{"compound": "Ag2CdSBr2", "space_group": "Cmc21", "method": "HSE06", "theoretical Eg^dir [eV]": 2.26, "theoretical band-gap energy (incl. SOC) [eV]": 2.16}